We ran HSE12 on YPd<sub>2</sub>Al (space group P6<sub>3</sub>/mmc) and found that its calculated band gap is 0.00 eV.

We ran r2SCAN+rVV10 on TiSeTe (space group P3m1) (in the MnSeTe lattice) and found that its calculated band gap is 0.00 eV.

We ran hybrid DFT (HSE06) on CaMgZn<sub>2</sub>Ga (space group I-4m2) and found that its calculated band gap is 0.00 eV.

When TaSi<sub>3</sub>C<sub>4</sub> (space group R3m) is calculated with rev-vdW-DF2, the calculated band gap is 0.00 eV.